| Crystal | System | Theory | Remark | ¹⁷O QCC (C_Q) [MHz] | EFG asymmetry parameter η |
|---|---|---|---|---|---|
| non-crystalline InGaZnO$_4$ | O atom (bonded to 1 Ga and 2 Zn; 3.88 Å from the defect) at an O vacancy holding two H (charge 0; as two H on metals; the missing O was bonded to 2 In and 1 Zn; nearest metals In at 2.0 Å, In at 2.4 Å, Zn at 3.2 Å, Ga at 3.3 Å and Ga at 3.6 Å) | DFT-r2SCAN | such values missed their lab check; a learned potential made the glass | 4.55 | 0.47 |